oxygen interstitial (O_i) in low-density amorphous InGaZnO4, density 4.75 g/cc (site forming a peroxide in charge state 0, one O bonded to Ga (1.91 Å) and Zn (2.03 Å), the other to Ga (1.89 Å) and Zn (2.20 Å), Fermi level at the CBM, relative to ½O2) was studied in DD-PBE0 (remark: a learned potential made the glass; not checked against measurements, and a related check on crystals missed; a single hole may be bound too weakly; one site in one model; a lower form of another sort isn't counted), where its E_form, charge state -1 equals -0.06 eV. SiH(ads) on F-precovered Ru(0001) with an F areal density of 11.8 × 10^14 cm⁻² (in-plane cell area 1.02 nm²) was studied in RPBE//rev-vdW-DF2 (remark: the same calculation in rev-vdW-DF2 missed its lab check on clean surfaces; an adsorbed state may be short-lived), where its formation energy relative to SiH4(g) and H2(g) equals 0.20 eV and its adsorption energy relative to that on the clean surface (positive = destabilized) equals 1.42 eV. RhCp(CO) adsorbed on Rh(111) was studied in rev-vdW-DF2 (remark: this method missed its lab check), where its formation energy w.r.t. Rh(s) + CH4(g) + H2O(g) + H2(g) equals 5.73 eV. Within r2SCAN+rVV10//rev-vdW-DF2, C* on Mo(321) with 9.0 pre-adsorbed C* per nm² (in-plane cell area 1.11 nm²) (remark: the same calculation in rev-vdW-DF2 missed its lab check on clean surfaces; the surface itself rearranges; the layer rearranges into a higher form than its reference, and a lower one may exist; the search may have missed a lower arrangement of the layer; may include a further rebuilding of the surface) is found to have a formation energy relative to CH4(g) and H2(g) of 1.70 eV and an adsorption energy relative to that on the clean surface (positive = destabilized) of 0.60 eV. Within optB88-vdW//rev-vdW-DF2, Si(CH3)2(N(C(CH3)(NCH3))(CH3)) adsorbed on Ir(111) (remark: the same calculation in rev-vdW-DF2 missed its lab check) is found to have an energy of formation from CH4(g), NH3(g), SiH4(g) and H2(g) of 1.54 eV. Within HISS, an O vacancy near the interface of amorphous Al2O3 on amorphous InGa3Zn2O8 (3.1 Å into the amorphous Al2O3 from interface 2, at a site bonded to 3 Al, Fermi level at the VBM of amorphous InGa3Zn2O8, against O2 molecules) (remark: one site in one model; not checked against measurements) is found to have an E_form(q = +1) of 1.92 eV and an E_form(q = 0) of 6.19 eV. CHOH on N-terminated ε-TaN(10-11) was studied in rev-vdW-DF2 (remark: this method missed its lab check; some starts fell apart, so it may be short-lived), where its formation energy referenced to gas-phase CH4, H2O and H2 equals 0.41 eV. Within RPBE on r2SCAN geometries, Ti vacancy in amorphous Ti42C17N41 (averaged over the different sites) (remark: not checked against measurements; a learned potential made the glass; sites were chosen for an easy hop of the host's atom) is found to have an energy of formation with respect to bulk Ti of 3.21 eV. Within HSE06 (relaxed in HSE06), chlorine interstitial defect in amorphous In-Ga-Zn oxide of metal composition In:Ga:Zn = 2:1:1 (site that at charge -1 holds Cl as chloride bridging one Ga cation at 2.56 Å and two In cations at 2.62 and 2.66 Å, Fermi energy at the conduction band bottom, half of one Cl2 molecule as reference) (remark: a learned potential made the glass; not checked against measurements; one site in one model; includes a lasting rearrangement of the glass) is found to have an E_form, charge state -1 of 0.10 eV. nitrogen incorporated in place of oxygen in an amorphous oxide of In, Ga and Zn in the atomic ratio 1:1:2 (O site originally coordinated by three Zn (1.93, 2.01, 2.11 Å) and one In (2.08 Å), E_F at the CBM, relative to ½N2 and ½O2) was studied in HSE06 (remark: a learned potential made the glass; not checked against measurements, and a related check on crystals missed; one site in one model), where its E_form, charge state +1 equals 5.42 eV and its E_form, charge state -1 equals 4.07 eV.